First-principles data

HgBeS2 in I-42d, N on S's site, in the growth that favours it most by r2SCAN with HSE06 band edges -> ΔEf(q = +1) with the Fermi energy at the VBM 2.77 eV, ΔEf(q = -1) with the Fermi energy at the VBM 3.98 eV
Tl4SrMn3F12 in No. 229, (100)-oriented surface, outermost layer a half-occupied layer of Tl4F2, subsurface F by r2SCAN+U -> outward relaxation of surface Tl atoms relative to the slab center -0.11 angstrom, outward relaxation of surface F atoms relative to the slab center -0.24 angstrom
Bi6SeO12 in No. 148, (11-20)-oriented surface, outermost layer Bi, subsurface O and BiO by DFT (r2SCAN) -> outward relaxation of surface Bi atoms relative to the slab center -0.19 angstrom
weberite-type Gd3NbO7 in No. 63, Va_{Gd}^0, site 8g at 0.23 0.27 0.25, Gd-rich by DFT (r2SCAN) -> unrelaxed defect formation energy 15.10 eV, total moment difference (final − initial) 6 μ_B
PtSe0.743S1.257 in P-3m1, random alloy by hybrid DFT (HSE06) -> conduction band edge near k = (0.28, 0.33, 0.05) relative to the VBM 1.00 eV, conduction band edge near k = (0.11, 0.17, 0.45) relative to the VBM 1.07 eV
CdS in No. 186, H_{i}, in the growth that favours it most by r2SCAN+rVV10 with HSE06 band edges -> ΔEf(q = +1) with the Fermi energy at the VBM 0.19 eV, ΔEf(q = -1) with the Fermi energy at the VBM 4.08 eV
21R-SiC, Al_{C}, site 3a at 0 0 0.27 by r2SCAN with HSE06 band edges (remark: further charges may be stable) -> no. of unpaired electrons for defect charge 0 1, no. of unpaired electrons for defect charge -1 0.00
Zr3Ge in No. 86, (100)-oriented surface, outermost layer Zr, subsurface Ge and Zr by DFT (r2SCAN) -> isotropic surface stress f (tensile positive) 2.0 N/m
LiCa2C3H in P4/mbm, (201) surface, ending in half a plane of H over C, from the bulk band edges by hybrid DFT (HSE06) -> VBM depth below vacuum 3.58 eV
marcasite FeTe2, (100)-oriented surface, outermost layer Te, subsurface Fe by DFT (r2SCAN) -> outward relaxation of surface Te atoms relative to the slab center 0.04 angstrom
V3PN in No. 63, Va_{V}^0, site 8f at 0 0.37 0.05, V-rich by DFT (r2SCAN) -> formation energy 1.65 eV
CuNb2O6 in No. 60, (100)-oriented surface, outermost layer a half-occupied layer of Cu, subsurface O, from the bulk band edges by DFT (r2SCAN) -> electron affinity χ 5.45 eV
SrRuO3 in No. 20, Va_{Sr}^0, site 4a at 0.03 0 0, Sr-rich by DFT (r2SCAN) -> unrelaxed defect formation energy 6.83 eV, total moment difference (final − initial) 0.7 μ_B
6H hexagonal perovskite Ba3Cr2MoO9, (10-12)-oriented surface, outermost layer Ba (out of BaO2), subsurface a half-occupied layer of Ba, 2 O (out of BaO2) and Cr by r2SCAN+U -> height of occupied surface states above the valence-band maximum (VBM) 0.20 eV, onset of empty surface states below the bulk CB edge 0.28 eV, isotropic surface stress f (tensile positive) -0.1 N/m
Ge2O3F2 in No. 2, (110)-oriented surface, outermost layer a half-occupied layer of F, subsurface GeF, from the bulk band edges by DFT (r2SCAN) -> electron affinity χ 5.58 eV
C12H8Hg2I4N6 in No. 2, (111)-oriented surface, outermost layer I (out of C2N2I), subsurface I, Hg, 2 H, H, C2N2 (out of C2N2I) and CN, from the bulk band edges by r2SCAN+rVV10 -> electron affinity χ 5.51 eV